Computed values

r²SCAN+rVV10 predicts that Ba2AlSiP in P21/m has an elastic constant (C44) of 21.0 GPa, an elastic constant (C55) of 13.8 GPa, an elastic constant (C66) of 14.3 GPa, an elastic constant (C15) of -3.6 GPa, an elastic constant (C25) of -2.6 GPa and an elastic constant (C35) of 6.6 GPa.
DFT-r2SCAN gives Y3Al5S12 in Ia-3d a r2SCAN gap without the coupling of 2.50 eV.
DFT-r2SCAN predicts that La3Mg2In in P4/mmm has a plasma frequency of 2.84 eV, a rms Fermi velocity of 2.90 ×10⁵ m/s, a resistivity times mean free path of 20.4 ×10⁻¹⁶ Ω m², a lowest plasma frequency of 2.68 eV, a highest plasma frequency of 3.15 eV and a resistivity times mean free path along best axis of 18.4 ×10⁻¹⁶ Ω m².
r²SCAN shifted to the HSE06 gap predicts that Na6Sn2S7 in C2/c has an onset of direct absorption at 1 per μm of 3.30 eV, a theoretical onset above band gap of 0.09 eV, an onset of direct absorption at 10 per μm of 3.82 eV, a direct absorption at 589 nm of 0.00 per μm and an efficiency of an ideal solar cell 0.5 μm thick by direct absorption of 2.3 %.